SrLaGaO4 (strontium lanthanum gallate) [I4mm] (on the lattice of SrLaAlO4) was studied in TPSS, where its calculated minimum vertical band gap equals 3.563 eV.